First-principles data

Calculations on the (0001) surface of LiCo3Ni4Si14 (R3) (no spin) with r²SCAN yield a surface energy σ of 1.24 J m-2.
Calculations on the (102) surface of Nb3VO8 (P-4m2) with r²SCAN yield a surface energy σ of 1.03 J m-2.